formula & space group & system & method & remark & substitution energy E$_{sub}$ [eV] \\
\hline
C3 Hf5 N3 Zr1 & P3m1 & Mo$_\text{Hf}$ (site 3 of 5), site fraction 1/15 & r2SCAN+SOC & doubtful: it includes the strain energy of another functional's geometry & 2.27 \\
Au2 Sn3 & R$\bar{3}$c & Ag$_\text{Au}$, site fraction 1/12 & PBEsol & - & 0.56 \\
TaSi3C4 & P3m1 & B substituting for C (site 3 of 4), 1 in 16 & optB88-vdW & doubtful: it includes the strain energy of another functional's geometry & 0.75 \\
Sr2Ir3Rh & R-3m & Na substituting for Sr, 1 in 8 & LDA & doubtful: it includes the strain energy of another functional's geometry & 1.63 \\
ordered In$_{1.5}$Ga$_{0.5}$O$_{3}$ & R$\bar{3}$ & Si$_\text{Ga}$ (site 1 of 2), site fraction 1/4 & PBEsol & doubtful & -1.77 \\
Au1 Sn1 Zr6 & Pm$\bar{3}$ & Ga$_\text{Sn}$, site fraction 1/4 & HSE06 & - & 0.37 \\
Mg1 S7 Zn6 & R3m & N$_\text{S}$ (site 7 of 7), site fraction 1/21 & HSE06 & doubtful: it includes the strain energy of another functional's geometry & 3.86 \\
montebrasite (LiHAlPO5) & - & point defect Si_Al (site 1 of 2), 1 out of 4 & r2SCAN+rVV10 & - & 6.14 \\
Ta5In & C2/m & Mo substituting for Ta (site 1 of 3), 1 in 20 & HSE06 & - & 0.01 \\
1T-TiSe2 & P-3m1 & Pb substituting for Ti, 1 in 9 & vdW-DF-C09 & doubtful: it includes the strain energy of another functional's geometry & 4.22 \\
C4 Mo1 Nb2 Ti1 & I$\bar{4}$m2 & Ag$_\text{Mo}$, site fraction 1/4 & OFR2 & doubtful: it includes the strain energy of another functional's geometry & 4.58 \\
Ge1 S2 & P4$_{2}$/nmc & Re$_\text{Ge}$, site fraction 1/8 & r2SCAN+D3(BJ) & - & 1.25 \\
Pb1 S1 Se1 Sn1 & Cm & P$_\text{Se}$ (next to 2 Pb and 3 Sn), site fraction 1/6 & LDA & - & 1.53 \\
Pt1 Zn2 Zr1 & F$\bar{4}$3m & Al$_\text{Zn}$ (next to 4 Pt and 4 Zn), site fraction 1/16 & PET-OMat-S (machine-learned potential) & - & -0.64 \\
S2 Sb2 Te1 & R3m & Bi$_\text{Sb}$ (next to 3 S and 3 Te), site fraction 1/14 & HSE06+D3(BJ) & doubtful: it includes the strain energy of another functional's geometry & -0.30 \\
In2 O7 Si2 & Fd$\bar{3}$m & Co$_\text{In}$, site fraction 1/8 & HSE06 & doubtful: it includes the strain energy of another functional's geometry & 1.37 \\
Nb$_{2}$AlC MAX phase & P6$_{3}$/mmc & Y$_\text{Nb}$, site fraction 1/16 & r2SCAN & - & 0.93 \\
Al8 C3 N4 & R$\bar{3}$m & P$_\text{C}$ (6-fold site), site fraction 1/9 & PBEsol & - & 1.65 \\
Sn1 Ta3 & Pm$\bar{3}$n & Mo$_\text{Sn}$, site fraction 1/8 & r2SCAN & - & -0.11 \\
As1 In4 P1 Sb2 & P3m1 & Bi$_\text{As}$, site fraction 1/4 & r2SCAN+rVV10 & - & 0.76 \\
Ag2 Al7 Mg3 & R$\bar{3}$m & Ge$_\text{Al}$ (7-fold site), site fraction 1/28 & r2SCAN & doubtful: the cells may differ in a second way, such as a distortion that only some of them made, so their differences needn't come from the stated change & 0.16 \\
Ni5 Sb2 & P$\bar{1}$ & Sn$_\text{Sb}$ (10-fold site), site fraction 1/8 & r2SCAN+rVV10+SOC & doubtful: it includes the strain energy of another functional's geometry & -0.04 \\
Ag1 I1 Te3 & Pmna & S$_\text{Te}$ (3-fold site), site fraction 1/24 & r2SCAN+D3(BJ) & doubtful: it includes the strain energy of another functional's geometry & 0.02 \\
Sr2CaO3 & P-3m1 & Ba substituting for Sr, 1 in 8 & LDA & doubtful: it includes the strain energy of another functional's geometry & 0.82 \\